DFT results

Zr₆TiNb (space group I4/mmm) by r²SCAN -> mean Bader effective charge QB of Zr 0.19 e, mean Bader effective charge QB of Ti 0.19 e, mean Bader effective charge QB of Nb -1.31 e
Ag₅SbSe₄ (space group Cmc2₁) by r²SCAN -> mean Bader effective charge QB of Ag 0.31 e, mean Bader effective charge QB of Sb 0.93 e, mean Bader effective charge QB of Se -0.62 e
C₁₄H₁₂N₄O₂S (space group P1̄) by r²SCAN+rVV10 -> mean Bader effective charge QB of C 0.26 e, mean Bader effective charge QB of H 0.16 e, mean Bader effective charge QB of O -1.23 e, mean Bader effective charge QB of N -0.85 e, mean Bader effective charge QB of S 0.26 e
Cs₂RbIrCl₆ (space group Fm3̄m) by r²SCAN+rVV10 -> mean Bader effective charge QB of Cs 0.88 e, mean Bader effective charge QB of Rb 0.85 e, mean Bader effective charge QB of Ir 1.08 e, mean Bader effective charge QB of Cl -0.61 e
Cs₂SbBr₆Cl (space group Fm3̄m) by r²SCAN+rVV10 -> mean Bader effective charge QB of Cs 0.89 e, mean Bader effective charge QB of Sb 1.63 e, mean Bader effective charge QB of Br -0.49 e, mean Bader effective charge QB of Cl -0.48 e
Ba5Ge2 (space group C2/c) by r²SCAN -> mean Bader effective charge QB of Ba 0.94 e, mean Bader effective charge QB of Ge -2.20 e
AuSbSe (space group Pm) by r²SCAN -> mean Bader effective charge QB of Au -0.29 e, mean Bader effective charge QB of Sb 0.74 e, mean Bader effective charge QB of Se -0.44 e
Sc4Ir7Si6 (space group Im-3m) by r²SCAN -> mean Bader effective charge QB of Sc 1.70 e, mean Bader effective charge QB of Ir -1.38 e, mean Bader effective charge QB of Si 0.48 e
Zn₂ScAsO₆ (space group C2/c) by r²SCAN -> mean Bader effective charge QB of Zn 1.35 e, mean Bader effective charge QB of Sc 2.10 e, mean Bader effective charge QB of As 2.86 e, mean Bader effective charge QB of O -1.28 e
Na₃Y₃US₈ (space group R3̄m) by r²SCAN -> mean Bader effective charge QB of Na 0.87 e, mean Bader effective charge QB of Y 2.04 e, mean Bader effective charge QB of U 2.12 e, mean Bader effective charge QB of S -1.36 e
KBr (space group Pm-3m) by r²SCAN+rVV10 -> mean Bader effective charge QB of K 0.84 e, mean Bader effective charge QB of Br -0.84 e
ordered RhSn₀.₅Ge₀.₅ (space group P2₁/c) by r²SCAN -> mean Bader effective charge QB of Rh -0.56 e, mean Bader effective charge QB of Sn 0.69 e, mean Bader effective charge QB of Ge 0.42 e
C13H4BF10NO2S (space group P-1) by r²SCAN+rVV10 -> mean Bader effective charge QB of F -0.67 e
Sr₂CaAl (space group P4/mmm) by r²SCAN -> mean Bader effective charge QB of Sr 1.12 e, mean Bader effective charge QB of Ca -0.34 e, mean Bader effective charge QB of Al -1.91 e
Ca₂NiCu₄Ga₃ (space group P4̄m2) by r²SCAN -> mean Bader effective charge QB of Ca 1.40 e, mean Bader effective charge QB of Ni -0.33 e, mean Bader effective charge QB of Cu -0.47 e, mean Bader effective charge QB of Ga -0.20 e
Ti₂Ge (space group I4/mcm) by r²SCAN -> mean Bader effective charge QB of Ti 0.80 e, mean Bader effective charge QB of Ge -1.60 e
MgIrCuAl (space group F4̄3m) by r²SCAN -> mean Bader effective charge QB of Mg 1.61 e, mean Bader effective charge QB of Ir -2.94 e, mean Bader effective charge QB of Cu -0.55 e, mean Bader effective charge QB of Al 1.87 e
Rb₃Ti₃P₇S₂₅ (space group P6₃) by r²SCAN+rVV10 -> mean Bader effective charge QB of Rb 0.87 e, mean Bader effective charge QB of Ti 1.87 e, mean Bader effective charge QB of P 1.67 e, mean Bader effective charge QB of S -0.80 e
Tb4Zn5Ge6 (space group Cmc21) by r²SCAN -> mean Bader effective charge QB of Tb 1.54 e, mean Bader effective charge QB of Zn 0.04 e, mean Bader effective charge QB of Ge -1.06 e
TlSrNbS₄ (space group P2₁/m) by r²SCAN+rVV10 -> mean Bader effective charge QB of Tl 0.69 e, mean Bader effective charge QB of Sr 1.56 e, mean Bader effective charge QB of Nb 1.89 e, mean Bader effective charge QB of S -1.03 e
LaTaON₂ (space group P2₁/c) by r²SCAN -> mean Bader effective charge QB of La 2.03 e, mean Bader effective charge QB of Ta 2.71 e, mean Bader effective charge QB of O -1.38 e, mean Bader effective charge QB of N -1.68 e
Y2AuZn2 (space group C2/m) by r²SCAN -> mean Bader effective charge QB of Y 1.62 e, mean Bader effective charge QB of Au -1.64 e, mean Bader effective charge QB of Zn -0.80 e
BaPt₂GeSb (space group P2₁/m) by r²SCAN -> mean Bader effective charge QB of Ba 1.30 e, mean Bader effective charge QB of Pt -0.95 e, mean Bader effective charge QB of Ge 0.27 e, mean Bader effective charge QB of Sb 0.33 e
Ti2VAl (space group Fm-3m) by r²SCAN -> mean Bader effective charge QB of Ti 0.80 e, mean Bader effective charge QB of V -0.42 e, mean Bader effective charge QB of Al -1.18 e
BaPdAgSn₂ (space group I4̄m2) by r²SCAN -> mean Bader effective charge QB of Ba 1.30 e, mean Bader effective charge QB of Pd -0.71 e, mean Bader effective charge QB of Ag -0.42 e, mean Bader effective charge QB of Sn -0.09 e
ordered PbZr₀.₆Ti₀.₄O₃ (space group R3m) by r²SCAN -> mean Bader effective charge QB of Pb 1.39 e, mean Bader effective charge QB of Zr 2.65 e, mean Bader effective charge QB of Ti 2.33 e, mean Bader effective charge QB of O -1.30 e
KRhNp₂S₄ (space group Cmcm) by r²SCAN -> mean Bader effective charge QB of K 0.82 e, mean Bader effective charge QB of Rh 0.02 e, mean Bader effective charge QB of Np 1.84 e, mean Bader effective charge QB of S -1.13 e
Pd₂ZrSi (space group Cmcm) by r²SCAN -> mean Bader effective charge QB of Pd -0.90 e, mean Bader effective charge QB of Zr 1.73 e, mean Bader effective charge QB of Si 0.08 e
inverse Heusler Fe₂MnGa by r²SCAN -> mean Bader effective charge QB of Fe -0.07 e, mean Bader effective charge QB of Mn 0.33 e, mean Bader effective charge QB of Ga -0.20 e
Ti₁₂Zn₃Sb (space group Pmmm) by r²SCAN -> mean Bader effective charge QB of Ti 0.57 e, mean Bader effective charge QB of Zn -1.66 e, mean Bader effective charge QB of Sb -1.82 e
Hg3VO2F6 (space group C2/m) by r²SCAN+U+rVV10 -> mean Bader effective charge QB of Hg 1.18 e, mean Bader effective charge QB of V 2.44 e, mean Bader effective charge QB of O -0.91 e, mean Bader effective charge QB of F -0.69 e
Pd₃Ag₂Ga (space group Cmmm) by r²SCAN -> mean Bader effective charge QB of Pd -0.28 e, mean Bader effective charge QB of Ag 0.08 e, mean Bader effective charge QB of Ga 0.67 e